DFT results

r2SCAN+rVV10 gives the cubic ZrO<sub>2</sub> (110)/trigonal SiO<sub>2</sub> (10-10) interface a shortest nearest-neighbour distance across the interface of 1.61 angstrom. r2SCAN+rVV10 predicts that Fm-3m ScB12(100) on 4H SiC(11-20) (remark: this method failed a lab check: work of separation) has a work of interfacial separation of 3.65 J/m^2.